{"formula": "3C-SiC (F-43m) with In on 1.56% of the C sites (7.6×10²⁰ cm⁻³)", "case": "periodic array of neutral dopants, at the undoped r2SCAN lattice, no spin-orbit coupling", "xc": "LAK on r²SCAN geometries", "remark": "not checked against measurements", "calculated mean energy of the lowest majority-spin impurity band in the gap (above the valence band edge) [eV]": 1.25, "calculated bottom of the lowest majority-spin impurity band in the gap (above the valence band edge) [eV]": 1.09, "calculated top of the lowest majority-spin impurity band in the gap (above the valence band edge) [eV]": 1.72, "occupation of the lowest in-gap majority-spin impurity band [%]": 100, "share on In of the lowest majority-spin impurity band in the gap [%]": 32, "share on In's neighbors of the lowest majority-spin impurity band in the gap [%]": 27}